DFT results

Formula	Case	Functional	Remark	Result
Si(110):H	reaction GaCH3(g) + H* → GaH(CH3)* (insertion in a surface bond) at a surface Si atom, computational cell spanning 1.25 nm^2	HSE06-D3(BJ)//r2SCAN+rVV10 with a ωB97M-V cluster correction	not checked against measurements	Ea (from the adsorbed state) 0.82 eV; ΔE‡ relative to separated reactants 0.42 eV; Ea (reverse) 1.58 eV; overall ΔE‡ (greatest rise from any state to any that follows it) 0.82 eV
α-cristobalite SiO₂(101) terminated by 4.9 non-geminal single silanol groups per nm²	reaction O-AlCl2* + H → O-AlCl* + HCl (ligand's removal by a hydrogen atom; following O-H* + AlCl3 → O-AlCl2* + HCl; the grafted Al is bonded to one O and one OH of the surface), 1.63 nm² simulation cell	r2SCAN+rVV10	not checked against measurements	activation barrier from the adsorbed state 0.98 eV; apparent activation energy (TS relative to the separated reactants) 0.88 eV; barrier for the back reaction of the adsorbed products 0.36 eV; overall activation energy, largest rise from any state to a later one, with desorption included 1.02 eV
otherwise clean Si(001)-2×1, with its top three layers of Ge	reaction H* + H* → H2(g) (recombinative desorption) at the two atoms of one dimer (Ge-H and Ge-H), 2.36 nm² simulation cell	HSE06-D3(BJ)//r2SCAN+rVV10	r2SCAN+rVV10 missed its lab check on barriers; a higher saddle may lie on the way; other bonds change too; the surface rearranged as it relaxed	forward reaction barrier, Ea,fwd 1.97 eV; barrier for the back reaction of the adsorbed products 0.91 eV
fluorinated α-phase Al₂O₃(0001) with 15.3 F per square nanometre	ligand transfer F* + Al(CH3)3 → CH3* + AlF(CH3)2, which hands CH3 to a top Al atom (originally bonded to 3 O and 3 F), in-plane supercell area: 1.37 nm2	ωB97M-V//r2SCAN+rVV10	r2SCAN+rVV10 missed its lab check on barriers; a surface atom is also pulled from its site	intrinsic activation energy (relative to the adsorbed reactant) 1.39 eV; energy of the transition state relative to the isolated reactants 0.96 eV; ETS − E_products(ads) 0.72 eV
amorphous HfO₂ film surface with an areal OH density of 6.7/nm²	reaction O-H* + Mo(C6H6)2 → O-Mo(C6H6)(C6H6·H)*, 1.19 nm² periodic slab model	rev-vdW-DF2//r2SCAN+rVV10	r2SCAN+rVV10 missed its lab check on barriers; a lower path may exist; one patch of a glass that a learned potential made	Ea from the adsorbed state 1.55 eV
otherwise clean Si(001)-(2×1) with the first atom dimerised to one Sn atom	reaction Cl* + H* → HCl(g) (recombinative desorption) at neighbouring atoms of two dimers in one row (Si-Cl and Si-H), 2.36 nm² simulation cell	rev-vdW-DF2//r2SCAN+rVV10	r2SCAN+rVV10 missed its lab check on barriers; no saddle was found	forward reaction barrier, Ea,fwd 2.49 eV
a-Si₃N₄ slab terminated by NH₂ (4.3 nm⁻²) and NH (4.3 nm⁻²)	reaction NH2* + MeSO3H → O3SMe* + NH3 (MeSO3H = methanesulfonic acid), 1.16 nm² periodic slab model	HSE06-D3(BJ)//r2SCAN+rVV10	r2SCAN+rVV10 missed its lab check on barriers; its edge-sharing tetrahedra may be unusually reactive; one patch of a glass that a learned potential made; the slab has a lower form	Ea from the adsorbed state 0.53 eV; apparent barrier (transition state vs. separated reactants) -0.64 eV; largest local barrier along the path, from an on-path minimum 0.68 eV
hydrogen-passivated Ge(100)-2×1 surface with one hydrogen atom on each dimer atom	etch step (*Ge)2(*GeH)GeH + HF(g) → (*Ge)2GeHF + *GeH2 (HF breaking the Ge-Ge dimer bond), lateral cell size: 1.28 nm²	rev-vdW-DF2//r2SCAN+rVV10	r2SCAN+rVV10 missed its lab check on barriers	energy barrier from the adsorbed reactants to the transition state 1.22 eV; E(TS) − E(separated reactants) 1.07 eV; Ea (reverse) 1.34 eV
clean Ru(0001)	reaction NMe2* → MeN=CH2* + H* (ligand's decomposition on a metal; following HNMe2 → NMe2* + H), 1.01 nm² simulation cell	RPBE//r2SCAN+rVV10	-	forward reaction barrier, Ea,fwd 0.45 eV; energy barrier of the reverse step 0.69 eV
otherwise H-covered diamond(001)-2×1	reaction H(g) + CH3* → CH2* + H2(g) (abstraction by a radical) at a surface C atom, H bonded to a neighbouring C, A = 1.01 nm² per cell	RPBE//r2SCAN+rVV10	r2SCAN+rVV10 missed its lab check on barriers	activation barrier from the adsorbed state 0.18 eV; apparent activation energy (TS relative to the separated reactants) 0.26 eV; barrier for the back reaction of the adsorbed products 0.60 eV; overall activation energy, largest rise from any state to a later one, with desorption included 0.26 eV
clean Cu(111)	reaction CF3C2H4SH → C3H4F3S* + H* (by S-H scission), 0.88 nm² periodic slab model	optB88-vdW//r2SCAN+rVV10	r2SCAN+rVV10 missed its lab check on barriers	Ea from the adsorbed state 0.52 eV; apparent barrier (transition state vs. separated reactants) -0.31 eV
amorphous WO3 with 4.1 OH per nm² (a model of tungsten's native oxide)	reaction Ru(PhEt)(Et-chd) → Ru(PhEt)* + Et-chd (Ru(PhEt)(Et-chd) = (1-ethyl-1,4-cyclohexadiene)(ethylbenzene)ruthenium), 1.46 nm² cell	r2SCAN+rVV10	this method missed its lab check on barriers; a lower path may exist; an electron probably moves on adsorption; crowded by its periodic images; from a constrained structure, not a true saddle; may be too low, as electrons probably enter the slab's coarsely sampled conduction band; one patch of a glass that a learned potential made; the adsorbed molecule is an ion	Ea from the adsorbed state 1.07 eV